Computed values

Crystal; Space group; Case; Functional; Remark; Energy of formation [eV]
ordered AlSe0.5S0.5; P-6m2; neutral Al monovacancy (next to 1 Al and 3 S), (0001) biaxial strain ε = +1.5% (indexed on the ordered crystal's axes), 32 atoms per cell, elemental reference states; PBE+D3; doubtful: it includes the strain energy of another functional's geometry; 2.78
YSc2InN4; R3m; neutral N monovacancy (next to 3 In and 3 Y), relative to the pure elements, supercell of 32 atoms; MACE-MPA-0 (machine-learned potential); -; 1.95
ordered W0.5Mo0.5S0.75Se1.25; P3m1; neutral S-on-Mo antisite (next to 6 Se), relative to the pure elements, supercell of 36 atoms; PET-OMat-S+D3(BJ) (machine-learned potential); -; 4.47
MgZn2S2Se; P3m1; neutral S vacancy (next to 4 Zn), 24-atom cell, from the pure elements; DFT-PBE; doubtful: it includes the strain energy of another functional's geometry; 3.36